Ca<sub>2</sub>CoO<sub>3</sub> (calcium cobalt oxide) in P-3m1 / rigid-ion Morse (force field) / B<sub>0</sub>: 127 GPa
Hf-Nb-Cr-In compound Hf<sub>6</sub>Nb<sub>2</sub>CrIn<sub>3</sub> in Cmmm / PBEsol / B<sub>0</sub>: 122 GPa
Nb<sub>3</sub>WS<sub>8</sub> (niobium tungsten sulfide) in R3m / rVV10 / B<sub>0</sub>: 54 GPa
SrPbF<sub>6</sub> (strontium lead fluoride) in R-3 / HSE06 / B<sub>0</sub>: 36 GPa
Al<sub>3</sub>As<sub>2</sub>Ga<sub>2</sub>Sb<sub>3</sub> in Imm2 / PBEsol / B<sub>0</sub>: 59 GPa
LiMgN3O6 in R3m / PBEsol / B<sub>0</sub>: 38 GPa
B<sub>2</sub>NP in I-42d / GFN1-xTB (tight binding) / B<sub>0</sub>: 243 GPa
Cs<sub>2</sub>NaRhCl<sub>6</sub> (cesium sodium rhodium chloride) in P-3m1 / PBEsol / B<sub>0</sub>: 9 GPa
CdO<sub>6</sub>SeZr in P312 / PBEsol / B<sub>0</sub>: 121 GPa
As<sub>3</sub>BIn<sub>3</sub>Sb in Pm / PET-MAD-S 1.6 (machine-learned potential) / B<sub>0</sub>: 57 GPa
C<sub>2</sub>GeMg<sub>3</sub>N<sub>6</sub> in C2/m / LDA / B<sub>0</sub>: 91 GPa
MgCd4Hg3Te8 in P3m1 / PBEsol / B<sub>0</sub>: 40 GPa